HSE06 run on As3Mg2Ni10P in No. 5 finished: formation energy per atom = -0.3 eV atom⁻¹
RPA@r2SCAN run on C5V4W in No. 156 finished: formation energy per atom = 0.1 eV atom⁻¹